First-principles data

Calculations on a surface Ru atom (bonded to 9 Ru, and to Cl of the adsorbate; 1.2 Å below the adsorbate-free surface's top heavy atom; one of 2 alike) beside reacted SOCl2 (split into OS (on Ru) and 2 × Cl (on Ru)) on Ru(0001)-(2×2) with 0.25 ML of O in hcp sites (surface coverage 0.99 nm⁻²) with r2SCAN on r2SCAN+rVV10 geometries (remark: other products may be lower) yield a Bader atomic charge q(Ru) in the electronic ground state of 0.12 e, a final-state Bader charge of Ru, including the core-hole charge of -0.18 e and a spread of initial-state Ru 3d5/2 binding-energy shifts over like sites (maximum minus minimum) of 0.15 eV.